DFT results

W on Ga's site with added H near the interface of amorphous SiO2 on amorphous InGaZnO4 (2.7 Å into the amorphous InGaZnO4 from interface 1) was studied in HSE06 hybrid DFT (remark: one site in one model; includes a wider rearrangement of the stack; an unsure charge correction; the passivant doesn't stay bonded at the defect; its depth differs with its charge; not checked against measurements), where its binding energy relative to interstitial H 6.0 Å into amorphous InGaZnO$_{4}$, bound positive, Fermi level at the amorphous InGaZnO$_{4}$ valence band edge equals -0.12 eV, its binding energy (positive if bound) relative to interstitial H 6.0 Å into the amorphous InGaZnO$_{4}$, Fermi level at mid-gap of amorphous InGaZnO$_{4}$ equals -0.12 eV and its E$_{B}$, positive when bound, relative to interstitial H 6.0 Å deep in amorphous InGaZnO$_{4}$, E$_{F}$ = E$_{CBM}$ of amorphous InGaZnO$_{4}$ equals -0.12 eV.